Calculated properties

We ran HSE06@PBE on KLaZr2O6 (space group I-42m) and found that its theoretical smallest direct gap is 5.585 eV.
When Li3BiTe4 (space group #121) is calculated with HSE06@PBE (remark: doubtful: the step to a band edge, which was taken from another method's bands, may not hold here), the theoretical smallest direct gap is 0.843 eV.